Computed values

formula  system  theory  remark  result
amorphous Al$_{2}$O$_{3}$ bearing 7.2 OH groups per square nanometer  surface Al atom (bonded to 4 O, and to Si of the adsorbate; 1.6 Å below the adsorbate-free surface's top heavy atom) beside reacted SiCl2 (turned into Cl2HOSi (with OH from the slab, on Al)), coverage 0.90 per nm²  r2SCAN ΔSCF on r2SCAN+rVV10 geometries  its lab check passed, but had no case like this; one small patch, and a learned potential made the glass; the surface is metastable, as it has a lower form; its calibration, in a metal, may not carry over; other products may be lower  core-level Al 2p3/2 binding energy (from the vacuum level of the adsorbate-free surface, calibrated to one measured line) 78.94 eV
bare RuAl(110)  Al atom (in CH3AlCl; bonded to C and Cl, and to 2 Ru of the surface) of reacted AlMeCl2 (split into CH3AlCl (on Ru) and Cl (on Al and Ru)), coverage 1.00 per nm²  RPBE ΔSCF on r2SCAN+rVV10 geometries  its lab check passed, but had no case like this; its calibration, in a metal, may not carry over; other products may be lower  core-level Al 2p3/2 binding energy (from the Fermi level, calibrated to one measured line) 72.88 eV